formula; symmetry; case; functional; remark; result
Ga3AlP4; P-43m; Ge on Al's site, an ordered alloy, in the growth that favours it most, with chemical potentials relative to the elements of 0 eV for Ge and -1.45 eV for Al; r2SCAN with HSE06 band edges; not checked against measurements; "formation energy at the VBM for charge state +1 -0.98 eV; defect formation energy at mid-gap 0.17 eV"
rutile GeO2; -; K dopant on a Ge site, under the most favourable growth conditions for the dopant, Δμ_K = -3.05 eV and Δμ_Ge = -3.25 eV relative to the elemental phases; r2SCAN with HSE06 band edges + a polaron self-interaction correction; "not converged with the cell's size; not checked against measurements"; "formation energy at the VBM for charge state -2 13.33 eV; defect formation energy at mid-gap 9.58 eV"
rhombohedral Bi2Te3; -; P dopant on a Te site, Wyckoff site 6c, coordinated by 3 Bi and 2 Te at an average distance of 3.36 Å, under the growth conditions most favorable for the defect, Δμ_P = 0 eV and Δμ_Te = -0.45 eV relative to the elements; r2SCAN+rVV10 with HSE06 band edges + a hydrogenic model with r2SCAN's band mass; "not converged with the cell's size; not checked against measurements"; formation energy at the VBM for charge state 0 1.10 eV
zircon-type ZrSiO4; -; Na dopant on a Si site, under the most favourable growth conditions for the dopant, Δμ_Na = -2.56 eV and Δμ_Si = -7.11 eV relative to the elemental phases; r2SCAN with HSE06 band edges + a polaron self-interaction correction; "not converged with the cell's size; not checked against measurements"; formation energy at the VBM for charge state -2 11.20 eV
rhombohedral MoS2; -; interstitial Al atom, chemical potentials referenced to the elemental phases; HSE06 hybrid DFT; "a lower state may be missing; not checked against measurements"; formation energy at the VBM for charge state +3 0.17 eV
ordered Ga0.875Al0.125As; F-43m; Cd dopant on an Al site, chemically ordered alloy, growth conditions giving the lowest formation energy, Δμ(Cd) = -0.23 eV, Δμ(Al) = -1.15 eV with respect to elemental Cd and Al; r2SCAN with HSE06 band edges + a hydrogenic model with r2SCAN's band mass; not checked against measurements; formation energy at the VBM for charge state 0 1.04 eV
ordered Mg0.5Zn0.5O; Pmc2_1; Li dopant on a Mg site, chemically ordered alloy, growth conditions giving the lowest formation energy, Δμ(Li) = -2.48 eV, Δμ(Mg) = -4.85 eV with respect to elemental Li and Mg; r2SCAN with HSE06 band edges; "the host itself is unstable; the chemical potentials are unsure; not checked against measurements"; "formation energy at the VBM for charge state +1 1.61 eV; formation energy at the VBM for charge state -1 2.60 eV; defect formation energy at mid-gap 0.67 eV"
ordered ZnSe0.25S0.75; P-43m; Bi dopant on a Se site, chemically ordered alloy, growth conditions giving the lowest formation energy, Δμ(Bi) = 0 eV, Δμ(Se) = -1.7 eV with respect to elemental Bi and Se; r2SCAN with HSE06 band edges; not checked against measurements; "formation energy at the VBM for charge state +2 0.62 eV; formation energy at the VBM for charge state +1 1.05 eV; formation energy at the VBM for charge state 0 2.10 eV; formation energy at the VBM for charge state -1 3.68 eV; defect formation energy at mid-gap 2.10 eV"
ordered Hf0.5Zr0.5O2; P-1; Pt dopant on a Zr site, chemically ordered alloy, growth conditions giving the lowest formation energy, Δμ(Pt) = 0 eV, Δμ(Zr) = -9.04 eV with respect to elemental Pt and Zr; r2SCAN with HSE06 band edges; "an unsure finite-size correction; not checked against measurements"; formation energy at the VBM for charge state -4 16.37 eV
ordered Ga0.25Al0.75P; P-43m; interstitial C atom, alloy with ordered site occupancies, growth conditions best suited to forming the defect, μ_C − μ_C(elemental) = 0 eV; r2SCAN with HSE06 band edges; "a lower state may be missing; the defect may not keep this charge in a larger cell; an unsure finite-size correction; not checked against measurements"; formation energy at the VBM for charge state +4 4.11 eV
Si2CN4; Aea2; Er dopant on a Si site, for atomic reservoirs at Δμ(Er) = -5.01 eV and Δμ(Si) = -2.98 eV, zero being the pure element; r2SCAN with HSE06 band edges; "the host itself is unstable; the chemical potentials are unsure; not converged with the cell's size; the guest's 4f shell is frozen; not checked against measurements"; "formation energy at the VBM for charge state +2 3.00 eV; formation energy at the VBM for charge state -1 5.01 eV; defect formation energy at mid-gap 2.12 eV"
ordered In0.125Al0.875N; Cm; Pd dopant on an In site, atomically ordered alloy, each species in equilibrium with its pure elemental phase; HSE06 hybrid DFT; "a hybrid suits this metal reservoir poorly; not checked against measurements"; "formation energy at the VBM for charge state -2 9.46 eV; formation energy at the VBM for charge state -3 13.79 eV"
B-Nb2O5; C2/c; interstitial W atom, at the chemical-potential limit giving the lowest formation energy, Δμ(W) = -0.05 eV (elemental reference); r2SCAN with HSE06 band edges; "a lower state may be missing; an unsure finite-size correction; not checked against measurements"; formation energy at the VBM for charge state +5 -14.58 eV
ceria (CeO2); -; interstitial Pd atom, chemical potentials referenced to the elemental phases; HSE06 hybrid DFT; "a lower state may be missing; a hybrid suits this metal reservoir poorly; not checked against measurements"; formation energy at the VBM for charge state -1 6.89 eV
ordered In0.5Al0.5P; P-4m2; Ga dopant on an In site, under the most favourable growth conditions for the dopant, Δμ_Ga = -0.29 eV and Δμ_In = 0 eV relative to the elemental phases; r2SCAN with HSE06 band edges; not checked against measurements; "formation energy at the VBM for charge state 0 0.04 eV; defect formation energy at mid-gap 0.04 eV"
BiSbTe3; P2/m; Cd dopant on a Bi site, chemically ordered alloy, growth conditions giving the lowest formation energy, Δμ(Cd) = -1.03 eV, Δμ(Bi) = -0.67 eV with respect to elemental Cd and Bi; r2SCAN+rVV10 with HSE06 band edges + a hydrogenic model with r2SCAN's band mass; "an unsure finite-size correction; not checked against measurements"; formation energy at the VBM for charge state 0 0.37 eV